| Formula | Symmetry | Case | Method | Remark | Result |
|---|---|---|---|---|---|
| Na5WO4N | Cmc21 | - | r2SCAN meta-GGA | - | mean longitudinal polar phonon 49 meV |
| CaY2S4 | Pnma | electrons | HSE06 + SOC | - | Seebeck coefficient at 900 K (doping 1e+18 per cm³) -562 μV/K; Seebeck coefficient at 900 K (doping 1e+19 per cm³) -364 μV/K; Seebeck coefficient at 900 K (doping 1e+20 per cm³) -177 μV/K |
| Mg2Ge3O8 | C2/m | at 600 K | r2SCAN meta-GGA | - | lattice thermal conductivity (a) 6.6 W/(m K); lattice thermal conductivity (b) 8.7 W/(m K); lattice thermal conductivity (c) 11 W/(m K) |
| K₄CdP₂ | R3̄m | - | r2SCAN+rVV10 | - | mean on site force constant (K) 27 N/m; mean on site force constant (Cd) 115 N/m; mean on site force constant (P) 84 N/m |
| PtGaO4 | I41md | at 600 K | r2SCAN meta-GGA | - | lattice thermal conductivity 10 W/(m K); isotopically pure lattice thermal conductivity 10 W/(m K); lattice thermal conductivity in 100 nm grains 7.1 W/(m K); lattice thermal diffusivity 2.8 mm²/s; isochoric heat capacity 3.62 MJ/(m³ K); heat capacity weighted anharmonic linewidth percent of frequency 1.9 |
| BaCl₂·H₂O | Pnma | - | r2SCAN meta-GGA | - | highest polar longitudinal frequency 3749 cm-1 |
| EuCuP | P6₃/mmc | - | r2SCAN meta-GGA | - | rms displacement along one axis at 298 K (Eu) 0.083 Å; rms displacement along one axis at 298 K (Cu) 0.087 Å; rms displacement along one axis at 298 K (P) 0.083 Å |
| La₄Cu₄O₄Se₃S | P4mm | - | r2SCAN meta-GGA | signs depend on the cell's orientation | piezoelectric stress coefficient (e15) -0.08 C/m²; piezoelectric stress coefficient (e31) -0.03 C/m²; piezoelectric stress coefficient (e33) -0.07 C/m² |